First-principles data

r2SCAN gives Mg4CoNiO6 (space group C2/m) an average volume per atom of 9.3 Å^3/atom.
MACE-MPA-0 (machine-learned potential) gives Sc2C (space group P63mc) an average volume per atom of 17.7 Å^3/atom.
OFR2 gives VCu (space group Pm-3m) an average volume per atom of 12.5 Å^3/atom.
PBEsol predicts that orthorhombic PtAsTe (space group Pmn2_1, #31) has an average volume per atom of 21.9 Å^3/atom.